Calculated properties

r2SCAN run on monoclinic MnFe4 in C2/m, biaxially strained by +1.2% in the (001) plane finished: net magnetization = 2.67 μB per atom